With r2SCAN meta-GGA, we obtain for Zn2AuAg5 [#55] a R(450 nm) of 66 %, a R(550 nm) of 75 %, a R(633 nm) of 89 % and a R(650 nm) of 90 %.
Calculations on C16H14 [P21] with r2SCAN+rVV10 shifted to the HSE06 gap yield a direct absorption onset at α = 1 μm⁻¹ of 3.85 eV, a computed excess of the optical onset over the energy gap of 0.00 eV, a direct absorption onset at α = 10 μm⁻¹ of 4.00 eV, an α at 589 nm (direct transitions only) of 0.00 per μm and a photovoltaic efficiency limit of a 0.5 μm film from direct optical transitions of 0.2 %.
Calculations on Te [Cmmm] with r2SCAN+rVV10 yield a computed band gap with SOC of 0.00 eV. Experiment gives Te (hexagonal, P3121) a band gap of 0.33 eV.
With r2SCAN+rVV10, we obtain for C14H10O5 [C2/c] an avg. Bader vol. (C) of 9.9 Å^3, an avg. Bader vol. (H) of 5.3 Å^3 and an avg. Bader vol. (O) of 16.5 Å^3.
Calculations on GaEuGe [#194] with r2SCAN meta-GGA yield a shear modulus of 43.5 GPa, an E-modulus of 104 GPa, a Poisson coefficient of 0.19, a mass density of 7.04 g/cc, a bulk modulus under hydrostatic loading of 52.8 GPa and an A^U of 0.52.
Calculations on Sc6C2NS2 [#12] with r2SCAN meta-GGA yield a C46 of 9.4 GPa.
Calculations on Zn2Ni3W [#123] with r2SCAN meta-GGA yield a C11 of 348 GPa, a C12 of 114 GPa, a C13 of 161 GPa, a C33 of 238 GPa, a C44 of 137 GPa and a C66 of 64.5 GPa.
Calculations on Hf3Mn2In3 [P-62m] with r2SCAN with spin–orbit coupling yield a MAE density of 2.31 MJ/m³, a magnetocrystalline anisotropy energy of 1.1 meV per magnetic atom, an anisotropy field of 16 T, a hardness parameter κ of 4.79, a theoretical (BH)_max of 25 kJ/m³ and a net spin magnetization of 0.36 T.
Calculations on NbBr2F2 [#71] with r2SCAN+rVV10 yield a computed E_g of 1.98 eV.
Calculations on SnAgY3Se7 [#173] with r2SCAN meta-GGA yield a ⟨q_Bader⟩(Ag) of 0.19 e, a ⟨q_Bader⟩(Y) of 1.99 e, a ⟨q_Bader⟩(Sn) of 1.29 e and a ⟨q_Bader⟩(Se) of -1.06 e.
Calculations on InBi4Se7 [#164] with r2SCAN+rVV10 yield a Bi 6s partial density of states at the Fermi level per eV per Bi atom of 0.038, a Bi 6p partial density of states at the Fermi level per eV per Bi atom of 0.35, an In 5s partial density of states at the Fermi level per eV per In atom of 2.21, an In 5p partial density of states at the Fermi level per eV per In atom of 0.011 and a Se 4p partial density of states at the Fermi level per eV per Se atom of 0.48.
Calculations on GaIn5Sr6 [#65] with r2SCAN meta-GGA yield a spectral extent of optical hyperbolicity of 0.00 eV and an average interband ε₂ between 800 and 2500 nm of 16.